Computed values

Q: What does LAK give for B33 AlZr (remark: not checked against measurements)?
A: The ballistic conductance per unit area across the (001) plane is 0.407 ×10¹⁵ S/m², the ballistic conductance per unit area across the (100) plane is 0.813 ×10¹⁵ S/m², the ballistic conductance per unit area across the (010) plane is 0.398 ×10¹⁵ S/m², the ballistic conductance per unit area across the (110) plane is 0.789 ×10¹⁵ S/m², the ballistic conductance per unit area across the (101) plane is 0.712 ×10¹⁵ S/m² and the ballistic conductance per unit area across the (011) plane is 0.407 ×10¹⁵ S/m².

Task: estimate the PBEsol result for RhSe2 (rhodium diselenide) (Pnma, No. 62) (r2SCAN structure, axes b < c < a) (remark: it has a gap, or nearly one, in some functional, so may be no metal).
Answer: ballistic conductance per unit area across the (111) plane 0.109 ×10¹⁵ S/m²

Task: estimate the r²SCAN result for cubic tantalum mononitride (remark: not checked against measurements; the lattice has imaginary phonons at 295 K in one or more functionals).
Answer: ballistic conductance per unit area across the (001) plane 1.48 ×10¹⁵ S/m², ballistic conductance per unit area across the (110) plane 1.65 ×10¹⁵ S/m², ballistic conductance per unit area across the (111) plane 1.68 ×10¹⁵ S/m² and orientation-averaged ballistic conductance per unit area 1.62 ×10¹⁵ S/m²

Task: estimate the HSE06 result for B2OsSc (Pnma, No. 62) (r2SCAN structure, axes b < a < c).
Answer: ballistic conductance per unit area across the (111) plane 0.199 ×10¹⁵ S/m²